DFT results

CuGaI4 in No. 12 by DFT (LDA) -> formation enthalpy -0.70 eV/atom